Simulation summary

WAlSe3S (space group No. 38)
functional: SOGGA
E_form: -0.36 eV per atom

Au2ZnSiS2Te2 (space group No. 5)
functional: HSE
E_form: -0.31 eV per atom

Rb4ZnSb2 (space group No. 166)
functional: HSE
E_form: -0.49 eV per atom

TaCoCuAl (space group No. 216)
functional: GGA-PBEsol
E_form: -0.30 eV per atom